NaLuMg(CN2)F4 in Pnma; r2SCAN; D_calc: 4.01 g cm⁻³; energy above the lowest-energy combination of other phases: 78 meV atom⁻¹; E_coh: 5.39 eV/atom
sodium silver oxide (NaAgO2) in Pnma; r2SCAN+rVV10; D_calc: 5.39 g cm⁻³; E_coh: 3.30 eV/atom
tetragonal strontium molybdate(VI); r2SCAN; D_calc: 4.69 g cm⁻³; energy above the lowest-energy combination of other phases: -256 meV atom⁻¹; E_coh: 5.90 eV/atom [lab value: density = 4.662 g/cm³ (298 K)]
Y3ScO6 in Ia-3; r2SCAN; D_calc: 4.79 g cm⁻³; energy above the lowest-energy combination of other phases: 29 meV atom⁻¹; E_coh: 7.19 eV/atom
Pr-Pd-Cd compound PrPdCd4 in P-6m2; r2SCAN; D_calc: 8.64 g cm⁻³; energy above the lowest-energy combination of other phases: 43 meV atom⁻¹; density of states at the Fermi level: 0.55 per eV per atom
lead indium iodide (PbInI5) in I-4; r2SCAN+rVV10; D_calc: 5.29 g cm⁻³; E_coh: 2.47 eV/atom
AgNb3S6 in P-62m; vdW-DF3-opt2; D_calc: 4.76 g cm⁻³; energy above the lowest-energy combination of other phases: 34 meV atom⁻¹; density of states at the Fermi level: 0.60 per eV per atom
barium iodide (BaI4) in C2/m; r2SCAN+rVV10; D_calc: 4.55 g cm⁻³; E_coh: 2.82 eV/atom
sodium lithium rhodium hydride (Na2LiRhH6) in P-3m1; r2SCAN+rVV10; D_calc: 2.38 g cm⁻³; energy above the lowest-energy combination of other phases: 0 meV atom⁻¹; E_coh: 2.80 eV/atom
Sr4Pt4GeP3 in P2_1; r2SCAN; D_calc: 8.01 g cm⁻³; energy above the lowest-energy combination of other phases: 7 meV atom⁻¹; E_coh: 4.85 eV/atom; density of states at the Fermi level: 0.47 per eV per atom
NaZn2ScS4 in P3m1; r2SCAN; D_calc: 3.41 g cm⁻³; energy above the lowest-energy combination of other phases: 10 meV atom⁻¹; E_coh: 3.97 eV/atom
lithium cobalt oxide (LiCo3O4) in C2/m; r2SCAN+U; D_calc: 5.61 g cm⁻³; energy above the lowest-energy combination of other phases: 90 meV atom⁻¹